Computed values

crystal	space group	case	method	result
C	Fd-3m	As on C's site next to interstitial C, charge +2, spin 1/2, about Cs symmetry, nucleus: C with 4 C at 1.35 to 1.55 Å, 2.3 Å from the atom with the most spin	HSE06	¹³C Fermi contact term a 34.4 MHz; anisotropic ¹³C HFC A_aniso (A∥ = A_iso + 2A_aniso) 3.59 MHz; net unpaired spin inside the atomic Voronoi polyhedron 0.023 electrons; integrated s spin density inside the atomic PAW sphere 0.005 electrons; PAW-sphere p spin population of the atom 0.015 electrons
4H-SiC	-	(N_C–Mg_Si) defect complex, 4H polytype, charge 0, spin 1/2, on the hexagonal site of C and the quasi-cubic site of Si, about C1 symmetry, nucleus: C with 3 Si at 1.82 to 1.83 Å and 1 Mg at 2.08 Å, 3.4 Å from the atom with the most spin	DD-PBE0 on HSE06 geometries	¹³C Fermi contact term a 6.75 MHz; anisotropic ¹³C HFC A_aniso (A∥ = A_iso + 2A_aniso) 5.16 MHz; net unpaired spin inside the atomic Voronoi polyhedron 0.049 electrons